Task: estimate the r²SCAN+rVV10 result for HfPtS4 (hafnium platinum sulfide) (P2/m, No. 10) ((100)-plane biaxial strain: -3.6%, cell clamped out of plane).
Answer: calculated min. direct gap 1.037 eV

Q: What does PBE+U give for RuV3O9 (ruthenium vanadium oxide) (C2/c, No. 15)?
A: The net magnetization is 0.1 μB per atom.

Q: What does DFT (PBEsol) give for K2TlScBr6 (Fm-3m)?
A: The mass density is 3.636 g/cc, the mean nearest-neighbor separation is 2.946 Å, the lattice parameter a is 11.38 Å and the ⟨dNN⟩ (Sc site, 6-fold coordination) is 2.618 Å.

Task: estimate the optB88-vdW result for ordered InAs0.5Sb0.5 (P3m1, No. 156) (remark: without LO-TO splitting).
Answer: highest Γ-point phonon frequency 193 1/cm

Q: What does DFT-LDA give for ordered Mo0.75W0.25S2 (Imm2, No. 44) (+1.5% isotropic strain within the (010) plane)?
A: The average volume per atom is 17 Å^3/atom.

Task: estimate the DFT-LDA result for TiPdGe2 (titanium palladium germanide) (Pmn21, No. 31).
Answer: density of states within about 0.2 eV of the Fermi energy 0.355 states/eV per atom

Task: estimate the HSEsol result for alpha-GeTe (R3m).
Answer: calculated min. direct gap 0.735 eV

Q: What does DFT (PBE) give for ordered Sc0.6In0.4N (I4/mmm, No. 139)?
A: The Voigt–Reuss–Hill shear modulus is 119.3 GPa, the Hill-averaged Young's modulus is 293.4 GPa, the elastic stiffness coefficient c11 is 363.5 GPa, the elastic stiffness coefficient c12 is 66.53 GPa and the elastic stiffness coefficient c13 is 119.6 GPa.